DFT results

a free-standing (001) film of 6 cation layers cut from θ (C2/m) Al2O3, indexed on a 11.8 × 2.9 × 5.6 Å cell, 2×1 cell, with 5 H2O taken up on each face per 34 Å² cell | r2SCAN on r2SCAN+rVV10 geometries (remark: not checked against measurements) | E − E(bulk R-3c corundum + free H2O) at 0 K -145.9 meV per cation | energy of the crystal that it was cut from relative to the bulk α (corundum, R-3c) phase 54.6 meV per cation